DFT results

1. 4H-SiC, Cr-on-Si substitution ($\mathrm{Cr_{Si}}$), 4H polytype, charge 0, spin 1, on the quasi-cubic site of Si, about C3v symmetry: HSE06 hybrid DFT total spin population on the C atoms -0.31 electrons, total spin population on the Cr atoms 2.21 electrons, total spin population on the Si atoms 0.10 electrons
2. cubic diamond (C), F on a lattice site ($\mathrm{F_{C}}$), charge 0, spin 3/2, about C3v symmetry: PBEsol on HSE06 geometries (remark: a state with opposed spins is lower; not HSE06's ground state) total spin population on the C atoms 2.80 electrons, total spin population on the F atoms 0.20 electrons
3. β-Si$_3$N$_4$, Ge-C pair ($\mathrm{Ge_{Si}}$–$\mathrm{C_{N}}$), charge 0, spin 1/2, on the N site with 3 Si at a mean 1.73 Å, about Cs symmetry: PBEsol on HSE06 geometries total spin population on the C atoms 0.67 electrons, total spin population on the Ge atoms 0.01 electrons, total spin population on the N atoms 0.27 electrons, total spin population on the Si atoms 0.05 electrons
4. quartz (SiO$_2$) (P3$_2$21, No. 154), Sn-C pair ($\mathrm{Sn_{Si}}$–$\mathrm{C_{O}}$), charge +1, spin 1/2, about C1 symmetry: DD-PBE0 on HSE06 geometries (remark: this charge is never the stable one) total spin population on the C atoms 0.75 electrons, total spin population on the O atoms 0.20 electrons, total spin population on the Si atoms 0.04 electrons, total spin population on the Sn atoms 0.02 electrons
5. c-Si, Co-C pair ($\mathrm{Co_{i}}$–$\mathrm{C_{Si}}$), charge 0, spin 1/2, about C2v symmetry: PBEsol on HSE06 geometries total spin population on the C atoms -0.01 electrons, total spin population on the Co atoms 0.70 electrons, total spin population on the Si atoms 0.30 electrons